When the Σ9 (110) twist grain boundary in fcc Ir is calculated with r²SCAN, the shortest Ir-Ir distance is 2.45 Å.